First-principles data

r²SCAN predicts that ZnInAlS4 (I-4) has a frequency of the most intense IR-active phonon of 411 cm⁻¹, an integrated molar absorption coefficient of the strongest IR band of 1028 km/mol, a sum of infrared (IR) band intensities of 2470 km/mol and a highest LO frequency of the IR-active modes of 485 cm⁻¹.

r²SCAN+rVV10 and r²SCAN predicts that triclinic ZnIn₂TeS₃ (P1, #1) has a frequency of the most intense IR-active phonon of 278 cm⁻¹, an integrated molar absorption coefficient of the strongest IR band of 590 km/mol, a sum of infrared (IR) band intensities of 2030 km/mol and a highest LO frequency of the IR-active modes of 340 cm⁻¹.